[HISS] SrInAlTe4, (100) film, about 12 Å thick (on the ordered crystal's own axes): calculated minimum direct band gap = 2.294 eV
[WC] Sr3In4Ge2 (C2/m), (010) slab, 9.2 Å thin film: electronic density of states near the Fermi level (within about 0.2 eV) = 0.493 states/eV per atom
[HSE06] CaPtGeSi2 (I4mm), (100) slab, 10.7 Å thin film (remark: doubtful: it includes the strain energy of another functional's geometry): surface energy = 0.92 J/m^2
[PBEsol] ZrPd2Au (I4/mmm): electronic density of states near the Fermi level (within about 0.2 eV) = 0.327 states/eV per atom, Fermi-surface average of vF = 5.875 10⁵ m/s, Voigt–Reuss–Hill shear modulus = 76.65 GPa, E_VRH = 202.6 GPa, elastic stiffness coefficient c11 = 254.9 GPa, elastic stiffness coefficient c12 = 163.4 GPa
[EAM (force field)] Fe5CoPtNi5 (Cm): Voigt–Reuss–Hill shear modulus = 51.43 GPa, E_VRH = 139.0 GPa, highest phonon frequency at q = 0 for the cell used in the calculation = 302.3 cm-1, νH = 0.351, longitudinal wave velocity of the polycrystalline aggregate = 4.716 km s⁻¹, polycrystalline transverse sound velocity = 2.258 km s⁻¹
[LDA] InScO3 (R3m), (11-20) slab, 6.8 Å thin film (remark: doubtful: it includes the strain energy of another functional's geometry): surface energy = 1.29 J/m^2
[SOGGA] Fe4GaAl3 (Pmmm), Ru substituting for Fe (next to 8 Al), 1 in 16: electronic density of states near the Fermi level (within about 0.4 eV) = 1.060 states/eV per atom, degree of spin polarisation around EF = -58.85 %, total spin magnetic moment of the cell = 11.14 μB, maximum atom-resolved spin moment = 1.098 μB
[WC] Be2Zn3SSe4 (Cm), (010) slab, 7.6 Å thin film: conduction band minimum below the vacuum level = 3.32 eV
[r2SCAN] Zn2In3 (P4/mbm), (101) slab, 12.6 Å thin film (remark: doubtful): electronic density of states near the Fermi level (within about 0.2 eV) = 0.407 states/eV per atom
[BEEF-vdW] Y4AsSe3 (Cmmm): electronic density of states near the Fermi level (within about 0.4 eV) = 0.443 states/eV per atom
[PBEsol] chalcopyrite ZnSiP2 (I-42d), Ge substituting for Si, 1 in 8: energy of substitution = 0.45 eV
[LDA] Zr2CrN3 (Immm), (010) slab, 9.0 Å thin film (remark: doubtful): degree of spin polarisation around EF = -23.36 %